At the r2SCAN+rVV10 level, tetragonal (P42/nmc) ZrO2 with Mg on 6.25% of the cation sites and W on 6.25% of the cation sites (stress-free, one quasi-random Zr28Mg2W2O64 cell) (remark: the tetragonal cell is distorted, and is tetragonal only on average) shows an effective coordination of Mg atoms of 5.4, an average bond length of Mg of 2.114 Å, an effective coordination of Zr atoms of 6.4, an average bond length of Zr of 2.138 Å, an effective coordination of W atoms of 5.2 and an average bond length of W of 1.883 Å.
According to r2SCAN+rVV10, polar orthorhombic (Pca21) Hf0.5Zr0.5O2 with Mg on 6.25% of the cation sites and Nb on 12.5% of the cation sites (fully relaxed Hf13Zr13Nb4Mg2O64 supercell, one special quasi-random structure) has an effective coordination of Mg atoms of 6.2, an average bond length of Mg of 2.146 Å, an effective coordination of O atoms of 3.3 and an average bond length of O of 2.117 Å.
According to r2SCAN+rVV10, Pca2₁ Hf0.5Zr0.5O2 with 6.25% Mg on cation sites, compensated by vacancies on 3.12% of O sites (coherent with the (001) plane of the polar phase at -2% biaxial strain, in its own most stable orientation, one SQS supercell (Hf15Zr15Mg2O62)) has an effective coordination of Mg atoms of 5.1, an average bond length of Mg of 2.069 Å, an effective coordination of Hf atoms of 6.6, an average bond length of Hf of 2.119 Å, an effective coordination of Zr atoms of 6.6 and an average bond length of Zr of 2.137 Å.
At the r2SCAN+rVV10 level, t-phase Hf0.75Zr0.25O2 (P42/nmc) with 6.25% Mg (cation-site basis) and 3.12% compensating O vacancies (O-site basis) (fully relaxed Hf23Zr7Mg2O62 supercell, one special quasi-random structure) (remark: the tetragonal cell is distorted, and is tetragonal only on average) shows an effective coordination of Mg atoms of 5.0, an average bond length of Mg of 2.052 Å, an effective coordination of Hf atoms of 6.6, an average bond length of Hf of 2.127 Å, an effective coordination of Zr atoms of 7.0 and an average bond length of Zr of 2.166 Å.
According to r2SCAN+rVV10, the antipolar Pbca phase of ZrO2 with Mg and Mo substituted on 3.12% and 3.12% of the cation sites, respectively (fully relaxed Zr30MgMoO64 supercell, one special quasi-random structure) has an effective coordination of Mg atoms of 6.3, an average bond length of Mg of 2.170 Å, an effective coordination of Zr atoms of 6.8, an average bond length of Zr of 2.146 Å, an effective coordination of Mo atoms of 6.4 and an average bond length of Mo of 1.976 Å.